Computed values

Crystal; Symmetry; experimental value; Functional; Result
trigonal AlFe4Ge; P3m1, no. 156; -; r2SCAN; "ρ 7.41 g/cm^3; crystal binding energy relative to isolated atoms 4.34 eV per atom"
Cu3AsS4; I-42m; -; HSE06; net magnetization 0.00 μ_B/atom
monoclinic CoHf2In; C2/m, no. 12; -; r2SCAN; formation energy -0.29 eV per atom
monoclinic ordered CuGaSe1.5S0.5; C2, no. 5; -; r2SCAN; "elastic shear modulus 34 GPa; Young's modulus 88 GPa"
hexagonal NSc2Zn; P63/mmc, no. 194; -; r2SCAN; "ρ 4.46 g/cm^3; signed distance to the hull of all other phases (positive above) 165 meV/atom; crystal binding energy relative to isolated atoms 4.71 eV per atom; total DOS at the Fermi energy 0.60 per eV per atom"
orthorhombic MnPd2; Pnma, no. 62; -; PBEsol+DMFT at 600 K with a fixed double counting, paramagnetic; "paramagnetic DMFT band gap 0.0 eV; largest DMFT instantaneous on-site magnetic moment (z component) 4.17 μB; long-time local moment from DMFT 4.09 μB"
monoclinic Cu2Mn3O8; C2/m, no. 12; density = 5.23 g/cm³ (monoclinic, single crystal, directly measured density, not X-ray); r2SCAN; "ρ 5.37 g/cm^3; signed distance to the hull of all other phases (positive above) 17 meV/atom; crystal binding energy relative to isolated atoms 4.70 eV per atom"
cubic O6Sc3V; Ia-3, no. 206; -; r2SCAN+U; net magnetization 0.00 μ_B/atom